Calculated properties

1. ZnGeAs2 [R3m]: DFT-PBEsol cell parameter a 4.013 Å, lattice parameter c 19.43 Å
2. Pt2Pd2GeSi3 [Pm], Au substituting for Pt (next to 3 Ge, 4 Pd and 3 Si), 25% Au: DFT-r2SCAN cell parameter a 5.684 Å, lattice parameter b 3.590 Å, lattice parameter c 12.20 Å, average distance from the impurity site to the 10 nearest atoms 2.757 Å, ΔV_atom/V_atom 1.723 %